Computed values

[r2SCAN+rVV10] free-standing 1H-MoSe₂ monolayer with one top-face Se monovacancy and a single Ar atom on the sheet (remark: bonds of the sheet break open; new bonds form within the sheet): zero-point correction to the energy relative to the free gas (at the transition state for passing through) = 0.033 eV